Computed values

KSnFI2 in No. 11, Br on the I site (Br_{I}) (5-fold site), 1/12 substitution by HSE06+D3(BJ) -> calculated widest gap near the Fermi level 3.356 eV, calculated gap between filled and empty levels 3.356 eV
Cs2CdNiF6 in No. 225, neutral F self-interstitial (F_{i}), calculated in a cell of 30 atoms by DD-r2SCANH (remark: not the ground state) -> calculated widest gap near the Fermi level 4.629 eV, calculated gap between filled and empty levels 2.723 eV, net spin moment of the cell 7 μB, largest spin moment on one atom 1.844 μB